Simulation summary

- CuMg2InSe4 [Cm, #8]: r²SCAN+rVV10 V/N 25 Å^3/atom
- Ge5Te2S8 [I-4, #82]: DD-r²SCANH with spin-orbit coupling calculated bandgap energy 2.8 eV
- Al3AsP2 [P31m]: r²SCAN+rVV10 V/N 21 Å^3/atom
- Sm2Th2UO10 [R-3m, #166]: r²SCAN (remark: 4f moments left out) net spin moment 0.0 μ_B/atom
- chalcopyrite MgSnP2: r²SCAN+rVV10 shear modulus μ 29 GPa, tensile modulus 75 GPa
- VCoSb [F-43m, #216]: r²SCAN largest local moment 1.56 μ_B, magnetization 0.24 T, magnitude of the spin polarization at the Fermi level 100 % [measured: saturation moment per atom 0.06 μB (C1_b half-Heusler)]
- Cd27Be6Ga2S35 [P1], gap: own, wavelength: 589, thickness: 500: r²SCAN with independent particles and r²SCANh's gap, where absorption reaches 1 per μm (remark: by direct transitions alone, 0.18 eV above the indirect gap) absorption onset (α = 1 μm⁻¹) 1.14 eV
- Sc2Fe3Co [R-3m], (01-15) surface: r²SCAN electron work function 3.6 eV
- ReBr4 [C2/m, #12], (001) surface: the study of adsorption in HSE06+D4 (starting from r²SCAN+rVV10's structures) energy of adsorption of CO from the D4-corrected HSE06 hybrid functional -0.11 eV
- HgCdIn4Se8 [F-43m, #216], temperature: 300, doping: 20: scattering in proportion to the density of states in r²SCAN with spin-orbit coupling S (p = 10²⁰ cm⁻³, T = 300 K, τ⁻¹ ∝ DOS) 246 μV K⁻¹
- K2Ba2ZrTiTa2O12 [R-3m, #166]: r²SCAN E_form -3.2 eV atom⁻¹
- LuScPd2 [Fm-3m, #225]: r²SCAN E_form -0.9 eV atom⁻¹
- Na3SbTe3 [P213, #198]: a learned potential, on slabs that it relaxed and DFT didn't Wulff-averaged surface energy from slabs optimized by a machine learning interatomic potential without DFT relaxation 0.32 J/m^2, Wulff area fraction of the main facet family from slabs relaxed with a machine-learning potential but not with DFT 43 %, flatness of the Wulff construction from slabs optimized with a machine-learned interatomic potential and not with DFT 1, equilibrium crystal shape (ECS) elongation from MLFF-relaxed slabs without DFT relaxation 1, Wulff particle sphericity Ψ (surface slabs relaxed by a machine-learning force field, not DFT) 0.95
- Ga24NbB7N32 [P1]: HSE06 calculated E_g^SOC 1.33 eV, energy relative to the most stable decomposition products 237 meV atom⁻¹
- SiB3 [Imma], (110) surface: r²SCAN surface energy per unit area 2.0 J/m^2
- TaNb2C2HS [P-3m1, #164], (0001) surface: r²SCAN surface energy per unit area 0.0 J/m^2
- KMg2PTe [C2/m, #12]: r²SCAN V/N 28 Å^3/atom
- YPtGe [Pnma, #62]: r²SCAN density 10.19 g/cm3, energy relative to the most stable decomposition products -82 meV atom⁻¹, cohesive energy (E_coh) 5.79 eV atom⁻¹, density of states at the Fermi energy 0.39 per eV per atom
- Na17CaMg18RhBi17 [P4mm]: r²SCAN+rVV10 E_form -0.5 eV atom⁻¹
- KTl6MoP8O16F16 [C2/m]: r²SCAN+rVV10 density 4.69 g/cm3, energy relative to the most stable decomposition products 143 meV atom⁻¹, cohesive energy (E_coh) 4.53 eV atom⁻¹
- Ca4SbSe3 [Immm, #71]: HSE06 calculated direct band gap 0.94 eV
- CuNi3O5 [Cm, #8]: r²SCAN E_form -0.8 eV atom⁻¹
- CuGa2O3(OH) [P1]: HSE06 calculated direct band gap 2.50 eV
- HgBeTe2 [Pmc21, #26]: r²SCAN+rVV10 density 6.92 g/cm3, cohesive energy (E_coh) 2.68 eV atom⁻¹
- Ba16Al8SnSb7S39Cl [Cm, #8]: r²SCAN ε_∞ (r2SCAN) 5.32
- YHfPd6 [P63/mmc, #194], (0001) surface: r²SCAN surface energy per unit area 1.7 J/m^2
- Ba3Mg2Ir4 [Amm2]: PBEsol net spin moment 0.0 μ_B/atom
- PaOI3 [C2/m, #12]: r²SCAN+rVV10 shear modulus μ 6 GPa, tensile modulus 16 GPa
- CrRhTe2 [P-3m1, #164]: r²SCAN weighted surface energy γ̄ (Wulff shape) 0.50 J/m^2, fractional area of the dominant set of symmetry-equivalent faces on the Wulff polyhedron 39 %, ECS flatness 1, elongation of the equilibrium crystal habit 1.02, equilibrium crystal shape (ECS) sphericity Ψ 0.94, formation energy of a 5 nm nanoparticle -0.236 eV atom⁻¹
- CuAlSi2As4 [I-4, #82]: r²SCAN E_form -0.2 eV atom⁻¹
- BiMnSbS4 [P21, #4]: r²SCAN+rVV10 E_form -0.6 eV atom⁻¹
- NpTe3 [P21/m, #11]: r²SCAN+rVV10 V/N 34 Å^3/atom